Q: What does DFT-r2SCAN give for HgS3Si [Pnma, #62]?
A: The volume per atom is 24.8 A^3/atom.

Q: What does r²SCAN+rVV10 give for Ca3SeTe2 [P63/mmc, #194]?
A: The mass density is 4.19 g/cm^3, the energy relative to the most stable decomposition products is 57 meV/atom and the cohesive energy is 4.40 eV atom⁻¹.

Q: What does r²SCAN+rVV10 give for PbTe2 [Pnnm, #58]?
A: The magnetization M is 0.00 μB/atom.

Q: What does DFT-HSE06 give for Cd2Sb2O7 [Fd-3m]?
A: The computed min. direct gap is 2.38 eV and the computed band gap including spin-orbit coupling is 2.24 eV.

Task: estimate the DFT-r2SCAN result for CsLaRh4Si4 [P4/mmm].
Answer: volume per atom 21.1 A^3/atom

Q: What does DFT-r2SCAN give for Cs3CoFeWN4 [P-1] (remark: the magnetic order is undecided)?
A: The maximum on-site magnetic moment is 2.68 Bohr magnetons, the saturation magnetisation μ_0M_s is 0.05 T and the magnetic energy difference ΔE = E_other − E_FM (lowest-energy other order) is -33 meV per magnetic atom.

Q: What does DFT-r2SCAN give for B5MgO10Tl [P21/c, #14]?
A: The bulk modulus K is 127 GPa.

Q: What does G0W0 with spin-orbit coupling give for antiperovskite INa3O?
A: The computed bandgap is 4.26 eV.

Q: What does DFT-r2SCAN give for GeSc2Se12Zr4 [C2/m, #12]?
A: The surface energy weighted by Wulff facet area fractions is 0.18 J/m2, the area fraction of the dominant facet family in the Wulff shape is 72 %, the flatness of the Wulff construction is 5.3, the elongation of the Wulff polyhedron is 1.12, the degree of sphericity of the equilibrium crystal habit is 0.58 and the energy of formation of a 5 nm nanocrystal is -1.448 eV atom⁻¹.

Task: estimate the DFT-r2SCAN result for Hf4PdGe4 [Pnma].
Answer: bulk modulus K 142 GPa

Q: What does DFT-r2SCAN give for NbPd2 [I4/mmm]?
A: The E_f is -0.39 eV atom⁻¹.

Task: estimate the DFT-r2SCAN result for MoNRe [P63mc, #186].
Answer: bulk modulus K 378 GPa